First-principles data

| Crystal | Space group | Case | Method | Remark | CBM depth below vacuum [eV] | measured |
|---|---|---|---|---|---|---|
| MgZn2SeTe2 | Imm2 | (010) surface, 6.4 Å film | HSE06@PBE | - | 3.4 | - |
| MgH4ZnO4 | P2/m | sheet, 1 layer | r²SCAN+D3(BJ) | - | 0.9 | - |
| RbAsF6 | R-3 | (11-20) surface, 3.8 Å film | r2SCAN meta-GGA | - | 2.9 | - |
| α-NaFeO2-type SrHfN2 | R-3m | (11-20) surface, 8.2 Å film | PW91 | - | 1.6 | - |
| HfSnS2Se2 | P2/m, monoclinic | 2D slab, 2 layers | HSE06 hybrid DFT | - | 6.2 | - |
| Cs2SnBr2I4 | I4/mmm | (101) surface, 13.6 Å film | HSE06@PBE | - | 4.9 | - |
| Ga2TeSe | Cm | sheet, 2 layers | PBE+D3(BJ) | doubtful | 4.0 | - |
| Sn2GeS2Se4 | Cm, monoclinic | 2D slab, 2 layers | PBE+D3(BJ) | doubtful | 5.4 | - |
| CuPt-ordered GaAlAs2 | R3m | (11-20) surface, 6.1 Å film | HSEsol | - | 4.8 | - |
| (001)-oriented CsBSe3 surface | P21/c, monoclinic | 8.9 Å film | DFT (PBEsol) | - | 2.9 | - |
| Sb2SeTe2 | R3m, rhombohedral | 2D slab, 1 layer | HSE06@PBE | doubtful | 4.3 | - |
| Bi2Te3 | R-3m, rhombohedral | 2D slab, 1 layer | HSE06@PBE | - | 4.1 | Bi2Te3 (R-3m): electron affinity = 5.2 eV |
| (001)-oriented PtPdSe2S2 surface | P21/c, monoclinic | 5.6 Å film | TPSS | - | 4.2 | - |
| (11-20)-oriented AlBAs2 surface | R3m, rhombohedral | 7.4 Å film | DFT (PBE) | - | 4.4 | - |
| (111)-oriented cubic SrF2 surface | Fm-3m, cubic | 10.1 Å film | rev-vdW-DF2 | - | 1.7 | - |
| (11-20)-oriented SiGe surface | P3m1, trigonal | 5.9 Å film, hydrogen-capped | DFT (PBE) | - | 3.3 | - |